At the r²SCAN level, tetragonal Cu2Au4Zn [#139] shows a permittivity at 633 nm (ε1) of -14 and a permittivity at 633 nm (ε2) of 9.2.

According to r²SCAN, tetragonal SrPd2InGe [#129] has a permittivity at 633 nm (ε1) of -12 and a permittivity at 633 nm (ε2) of 9.4.

At the r²SCAN level, ZrAgAuIn [F-43m] shows a permittivity at 633 nm (ε1) of 8.6 and a permittivity at 633 nm (ε2) of 17.

At the r²SCAN level, monoclinic LaCeRu2Sn2 [#8] shows a permittivity at 633 nm (ε1) of 5.1 and a permittivity at 633 nm (ε2) of 20.

According to r²SCAN, cubic SrCaIr4 [#216] has a permittivity at 633 nm (ε1) of -15 and a permittivity at 633 nm (ε2) of 36.

At the r²SCAN level, orthorhombic Au4Ga2Sn [#65] shows a permittivity at 633 nm (ε1) of -23 and a permittivity at 633 nm (ε2) of 18.

According to r²SCAN, tetragonal La5MgAl4 [#123] has a permittivity at 633 nm (ε1) of -3.8 and a permittivity at 633 nm (ε2) of 23.

At the r²SCAN level, Ca2RhIn6 [P-3m1] shows a permittivity at 633 nm (ε1) of -9.4 and a permittivity at 633 nm (ε2) of 14.

At the r²SCAN level, monoclinic La2Mg2Ru [#15] shows a permittivity at 633 nm (ε1) of -0.93 and a permittivity at 633 nm (ε2) of 19.

At the r2SCAN+rVV10 level, ZnGaSb2 [I-42d] shows a permittivity at 633 nm (ε1) of 2.0 and a permittivity at 633 nm (ε2) of 2.3.

At the r²SCAN level, Mg6Ir11B6 [Pmmm] shows a permittivity at 633 nm (ε1) of 4.8 and a permittivity at 633 nm (ε2) of 18.

At the r²SCAN level, cubic La12Ru6Sn [#204] shows a permittivity at 633 nm (ε1) of -3.2 and a permittivity at 633 nm (ε2) of 24.

According to r²SCAN, monoclinic Pd5Ga [#12] has a permittivity at 633 nm (ε1) of -9.5 and a permittivity at 633 nm (ε2) of 19.

At the r²SCAN level, tetragonal NbRhPdAu [#119] shows a permittivity at 633 nm (ε1) of 5.5 and a permittivity at 633 nm (ε2) of 32.

According to r²SCAN, tetragonal IrPtZnAl [#99] has a permittivity at 633 nm (ε1) of -3.9 and a permittivity at 633 nm (ε2) of 16.

At the r²SCAN level, BaAuIn2Sn [I4mm] shows a permittivity at 633 nm (ε1) of -4.5 and a permittivity at 633 nm (ε2) of 27.

According to r²SCAN, orthorhombic Sr2Ag2Al [#43] has a permittivity at 633 nm (ε1) of -12 and a permittivity at 633 nm (ε2) of 12.

At the r²SCAN level, tetragonal Y2MgAu4Si3 [#115] shows a permittivity at 633 nm (ε1) of 3.1 and a permittivity at 633 nm (ε2) of 15.

According to r²SCAN, monoclinic Zr4CS [#12] has a permittivity at 633 nm (ε1) of 1.5 and a permittivity at 633 nm (ε2) of 18.

According to r²SCAN, Sc6PS5 [C2/m] has a permittivity at 633 nm (ε1) of -3.6 and a permittivity at 633 nm (ε2) of 2.3.

At the r²SCAN level, orthorhombic Hf3IrGa3 [#63] shows a permittivity at 633 nm (ε1) of -2.2 and a permittivity at 633 nm (ε2) of 19.

At the r²SCAN level, tetragonal SrCr2P2 [#139] shows a permittivity at 633 nm (ε1) of 4.2 and a permittivity at 633 nm (ε2) of 8.4.

According to r²SCAN, monoclinic Au3GaSn [#11] has a permittivity at 633 nm (ε1) of -16 and a permittivity at 633 nm (ε2) of 21.

At the r²SCAN level, monoclinic La2Mg3Ni2Zn [#8] shows a permittivity at 633 nm (ε1) of -3.2 and a permittivity at 633 nm (ε2) of 27.